{"formula": "amorphous oxide with a metal composition of In:Ga:Zn = 2:1:3", "case": "Zn atom (bonded to 4 O; 2.14 Å from the defect) at an O vacancy (charge +2; the missing O was bonded to 3 In and 1 Zn; nearest metals Zn at 2.1 Å, In at 2.2 Å, In at 2.4 Å, In at 2.6 Å and In at 3.5 Å)", "xc": "r²SCAN", "remark": "such values missed their lab check; a learned potential made the glass; includes a lasting rearrangement of the glass", "quadrupole coupling C_Q of ⁶⁷Zn [MHz]": 26.9, "field-gradient asymmetry η": 0.20}
{"formula": "amorphous In-Ga-Zn oxide (In:Ga:Zn = 1:1:4)", "case": "Zn atom (bonded to 4 O; to 5 O without the defect; 2.33 Å from the defect) at interstitial H (charge +1; as a hydroxyl; nearest metals Zn at 2.3 Å, Ga at 2.4 Å, Zn at 2.5 Å, Ga at 2.6 Å and Zn at 3.1 Å)", "xc": "r²SCAN", "remark": "such values missed their lab check; a learned potential made the glass; includes a lasting rearrangement of the glass; the sign means little, as η is near 1", "quadrupole coupling C_Q of ⁶⁷Zn [MHz]": -9.8, "field-gradient asymmetry η": 0.95}
{"formula": "amorphous oxide with a metal composition of In:Ga:Zn = 5:1:6", "case": "Zn atom (bonded to 4 O; 3.71 Å from the defect) at an O vacancy (charge 0; the missing O was bonded to 2 In and 1 Ga; nearest metals In at 1.6 Å, Ga at 1.7 Å, In at 2.4 Å, Zn at 3.3 Å and In at 3.6 Å)", "xc": "HSE06 on r2SCAN geometries", "remark": "such values missed their lab check; a learned potential made the glass; it may ionize in a larger cell", "quadrupole coupling C_Q of ⁶⁷Zn [MHz]": 20.1}
{"formula": "amorphous oxide with a metal composition of In:Ga:Zn = 4:1:1", "case": "Zn atom (bonded to 4 O; 2.46 Å from the defect) at an O vacancy holding two H (charge +2; as one H on metal and a hydroxyl; the missing O was bonded to 3 In and 1 Zn; nearest metals In at 2.1 Å, In at 2.3 Å, Zn at 2.3 Å, In at 2.6 Å and Ga at 3.3 Å)", "xc": "HSE06 on r2SCAN geometries", "remark": "such values missed their lab check; a learned potential made the glass; the sign means little, as η is near 1", "quadrupole coupling C_Q of ⁶⁷Zn [MHz]": -20.0}
{"formula": "non-crystalline Ga-Zn oxide of metal composition Ga:Zn = 1:2", "case": "Zn atom (bonded to 4 O at 1.93 to 2.09 Å) (the lower in coupling of 2 such), defect-free quenched configuration #7", "xc": "r2SCAN with semicore states", "remark": "such values missed their lab check; a learned potential made the glass", "quadrupole coupling C_Q of ⁶⁷Zn [MHz]": -17.3}
{"formula": "non-crystalline In-Zn oxide of metal composition In:Zn = 1:3", "case": "Zn atom (bonded to 4 O; 3.46 Å from the defect) at interstitial H (charge -1; as H on metal; nearest metals Zn at 1.6 Å, Zn at 1.7 Å, Zn at 2.7 Å, In at 2.9 Å and Zn at 3.2 Å)", "xc": "LAK on r2SCAN geometries", "remark": "such values missed their lab check; a learned potential made the glass; usually not the lowest form at this charge; includes a lasting rearrangement of the glass", "quadrupole coupling C_Q of ⁶⁷Zn [MHz]": 16.7}
{"formula": "non-crystalline Ga-Zn oxide of metal composition Ga:Zn = 1:5", "case": "Zn atom (bonded to 4 O; 3.64 Å from the defect) at an O vacancy with one H 2.6 Å away (charge -1; as H on metal; the missing O was bonded to 1 Ga and 2 Zn; the metals nearest to the vacant site are Zn at 1.4 Å, Zn at 1.5 Å, Zn at 1.8 Å, Ga at 2.5 Å and Zn at 2.9 Å)", "xc": "r²SCAN", "remark": "such values missed their lab check; a learned potential made the glass; it may ionize in a larger cell; metals trap two of the electrons, and in HSE06 such forms are almost never as stable as charge +1", "quadrupole coupling C_Q of ⁶⁷Zn [MHz]": 29.0, "field-gradient asymmetry η": 0.09}
{"formula": "amorphous oxide with a metal composition of In:Ga:Zn = 1:3:6", "case": "Zn atom (bonded to 3 O and 1 H; to 4 O without the defect; 1.74 Å from the defect) at an O vacancy holding two H (charge 0; as two H on metals; the missing O was bonded to 4 Zn; nearest metals Zn at 1.8 Å, Zn at 2.1 Å, Zn at 2.4 Å, Zn at 2.8 Å and Ga at 3.4 Å)", "xc": "LAK on r2SCAN geometries", "remark": "such values missed their lab check; a learned potential made the glass", "quadrupole coupling C_Q of ⁶⁷Zn [MHz]": 25.1}
{"formula": "non-crystalline In-Zn oxide of metal composition In:Zn = 1:5", "case": "Zn atom (neighbours O at 1.94, 1.95 and 1.95 Å; H at 1.65 Å; nearest metal Zn at 2.85 Å; 1.65 Å from the defect) at an O vacancy holding two H (charge 0; as two H on metals; the missing O was bonded to 2 In and 2 Zn; nearest metals Zn at 2.1 Å, Zn at 2.1 Å, In at 2.2 Å, In at 2.8 Å and Zn at 3.2 Å)", "xc": "HSE06 on r2SCAN geometries", "remark": "such values missed their lab check; a learned potential made the glass; the sign means little, as η is near 1", "quadrupole coupling C_Q of ⁶⁷Zn [MHz]": -12.8, "field-gradient asymmetry η": 0.84}
{"formula": "non-crystalline Ga-Zn oxide of metal composition Ga:Zn = 1:1", "case": "Zn atom (bonded to 4 O; 2.99 Å from the defect) at an O vacancy holding one H (charge -1; as H on metal; the missing O was bonded to 2 Ga and 1 Zn; nearest metals Ga at 1.8 Å, Ga at 1.8 Å, Zn at 2.4 Å, Zn at 3.0 Å and Zn at 3.3 Å)", "xc": "r²SCAN", "remark": "such values missed their lab check; a learned potential made the glass; metals trap two of the electrons", "quadrupole coupling C_Q of ⁶⁷Zn [MHz]": 19.1, "field-gradient asymmetry η": 0.15}
{"formula": "non-crystalline Ga-Zn oxide of metal composition Ga:Zn = 2:1", "case": "Zn atom (bonded to 4 O; 3.36 Å from the defect) at interstitial H (charge -1; as a hydroxyl; nearest metals Zn at 2.3 Å, Ga at 2.5 Å, Ga at 3.1 Å, Zn at 3.4 Å and Ga at 3.4 Å)", "xc": "HSE06 on r2SCAN geometries", "remark": "such values missed their lab check; a learned potential made the glass; metals trap two of the electrons", "quadrupole coupling C_Q of ⁶⁷Zn [MHz]": -24.8}
{"formula": "amorphous In-Zn oxide (In:Zn = 1:2)", "case": "Zn atom (bonded to 4 O; 2.53 Å from the defect) at interstitial H (charge +1; as a hydroxyl; nearest metals Zn at 2.2 Å, Zn at 2.5 Å, In at 2.6 Å, In at 2.6 Å and In at 2.8 Å)", "xc": "LAK on r2SCAN geometries", "remark": "such values missed their lab check; a learned potential made the glass", "quadrupole coupling C_Q of ⁶⁷Zn [MHz]": -20.5}
{"formula": "amorphous oxide with a metal composition of In:Ga:Zn = 2:1:1", "case": "Zn atom (bonded to 4 O; 3.38 Å from the defect) at an O vacancy (charge 0; the missing O was bonded to 1 In and 2 Ga; nearest metals In at 1.6 Å, Ga at 1.7 Å, Ga at 2.2 Å, Zn at 3.4 Å and Zn at 3.5 Å)", "xc": "LAK on r2SCAN geometries", "remark": "such values missed their lab check; a learned potential made the glass", "quadrupole coupling C_Q of ⁶⁷Zn [MHz]": 24.8}
{"formula": "amorphous oxide with a metal composition of In:Ga:Zn = 2:3:1", "case": "Zn atom (bonded to 4 O; 3.00 Å from the defect) at an O vacancy holding one H (charge -1; as H on metal; the missing O was bonded to 1 In and 2 Ga; nearest metals Ga at 1.7 Å, In at 1.8 Å, Ga at 2.1 Å, Ga at 3.0 Å and Ga at 3.5 Å)", "xc": "HSE06 on r2SCAN geometries", "remark": "such values missed their lab check; a learned potential made the glass; the structure isn't a minimum in HSE06; metals trap two of the electrons, and in HSE06 such forms are almost never as stable as charge +1; includes a lasting rearrangement of the glass", "quadrupole coupling C_Q of ⁶⁷Zn [MHz]": 23.8}
{"formula": "amorphous In-Zn oxide (In:Zn = 1:1)", "case": "Zn atom (bonded to 4 O at 1.88 to 1.97 Å), defect-free, quenched sample 7", "xc": "r2SCAN with semicore states", "remark": "such values missed their lab check; a learned potential made the glass", "quadrupole coupling C_Q of ⁶⁷Zn [MHz]": 22.5}
{"formula": "amorphous In-Ga-Zn oxide (In:Ga:Zn = 1:1:2)", "case": "Zn atom (bonded to 4 O; 3.32 Å from the defect) at an O vacancy with one H 3.7 Å away (charge -1; as H on metal; the missing O was bonded to 2 Ga and 1 Zn; the metals nearest to the vacant site are Zn at 1.4 Å, In at 1.9 Å, Zn at 2.3 Å, Ga at 3.0 Å and Zn at 3.3 Å)", "xc": "HSE06 on r2SCAN geometries", "remark": "such values missed their lab check; a learned potential made the glass; metals trap two of the electrons, and in HSE06 such forms are almost never as stable as charge +1", "quadrupole coupling C_Q of ⁶⁷Zn [MHz]": 26.7}
{"formula": "amorphous phase of InGaZnO4 (3 K/ps quench)", "case": "Zn atom (bonded to 4 O; to 5 O without the defect; 2.20 Å from the defect) at an O vacancy holding two H (charge +2; as one H on metal and a hydroxyl; the missing O was bonded to 2 In and 2 Zn; nearest metals In at 2.1 Å, In at 2.1 Å, Zn at 2.2 Å, Zn at 2.5 Å and Ga at 3.4 Å)", "xc": "LAK on r2SCAN geometries", "remark": "such values missed their lab check; a learned potential made the glass", "quadrupole coupling C_Q of ⁶⁷Zn [MHz]": 29.7}
{"formula": "amorphous In-Ga-Zn oxide (In:Ga:Zn = 1:2:1)", "case": "Zn atom (bonded to 4 O; 3.35 Å from the defect) at interstitial H (charge -1; as H on metal; nearest metals Ga at 1.6 Å, Ga at 2.7 Å, Ga at 2.9 Å, Zn at 3.2 Å and Zn at 3.4 Å)", "xc": "r²SCAN", "remark": "such values missed their lab check; a learned potential made the glass; usually not the lowest form at this charge", "quadrupole coupling C_Q of ⁶⁷Zn [MHz]": 28.2, "field-gradient asymmetry η": 0.03}
{"formula": "non-crystalline In-Zn oxide of metal composition In:Zn = 2:1", "case": "Zn atom (bonded to 4 O; to 5 O without the defect; 2.24 Å from the defect) at an O vacancy holding one H (charge +1; as H on metal; the missing O was bonded to 3 In and 1 Zn; nearest metals In at 2.0 Å, Zn at 2.2 Å, In at 2.2 Å, In at 2.7 Å and Zn at 3.3 Å)", "xc": "r²SCAN", "remark": "such values missed their lab check; a learned potential made the glass", "quadrupole coupling C_Q of ⁶⁷Zn [MHz]": 26.7, "field-gradient asymmetry η": 0.83}
{"formula": "amorphous oxide with a metal composition of In:Ga:Zn = 3:1:1", "case": "Zn atom (bonded to 4 O; 3.15 Å from the defect) at an O vacancy (charge +2; the missing O was bonded to 2 In, 1 Ga and 1 Zn; nearest metals Zn at 2.3 Å, In at 2.5 Å, In at 2.7 Å, Ga at 2.9 Å and In at 3.1 Å)", "xc": "HSE06 on r2SCAN geometries", "remark": "such values missed their lab check; a learned potential made the glass", "quadrupole coupling C_Q of ⁶⁷Zn [MHz]": 16.8}
{"formula": "amorphous oxide with a metal composition of In:Ga:Zn = 1:3:2", "case": "Zn atom (bonded to 4 O; 3.30 Å from the defect) at an O vacancy (charge 0; the missing O was bonded to 1 In and 2 Ga; nearest metals Ga at 1.6 Å, Ga at 1.8 Å, In at 2.5 Å, Ga at 3.0 Å and Zn at 3.2 Å)", "xc": "LAK on r2SCAN geometries", "remark": "such values missed their lab check; a learned potential made the glass", "quadrupole coupling C_Q of ⁶⁷Zn [MHz]": -23.3}
{"formula": "non-crystalline Ga-Zn oxide of metal composition Ga:Zn = 5:1", "case": "Zn atom (bonded to 5 O; 3.85 Å from the defect) at an O vacancy (charge +2; the missing O was bonded to 3 Ga; nearest metals Ga at 1.9 Å, Ga at 2.8 Å, Ga at 2.9 Å, Ga at 3.1 Å and Ga at 3.6 Å)", "xc": "r²SCAN", "remark": "such values missed their lab check; a learned potential made the glass; includes a lasting rearrangement of the glass", "quadrupole coupling C_Q of ⁶⁷Zn [MHz]": 22.0, "field-gradient asymmetry η": 0.61}
{"formula": "amorphous In-Ga-Zn oxide (In:Ga:Zn = 2:1:2)", "case": "Zn atom (bonded to 4 O; 2.61 Å from the defect) at an O vacancy (charge 0; the missing O was bonded to 2 In and 1 Zn; nearest metals In at 1.9 Å, Zn at 2.3 Å, Zn at 2.6 Å, In at 2.7 Å and Zn at 3.2 Å)", "xc": "LAK on r2SCAN geometries", "remark": "such values missed their lab check; a learned potential made the glass; it may ionize in a larger cell; the sign means little, as η is near 1", "quadrupole coupling C_Q of ⁶⁷Zn [MHz]": -18.7}
{"formula": "amorphous In-Ga-Zn oxide (In:Ga:Zn = 3:2:1)", "case": "Zn atom (bonded to 5 O; 3.97 Å from the defect) at interstitial H (charge +1; as a hydroxyl; nearest metals Ga at 2.4 Å, Zn at 2.7 Å, In at 2.7 Å, Ga at 2.8 Å and In at 3.2 Å)", "xc": "LAK on r2SCAN geometries", "remark": "such values missed their lab check; a learned potential made the glass", "quadrupole coupling C_Q of ⁶⁷Zn [MHz]": -14.6}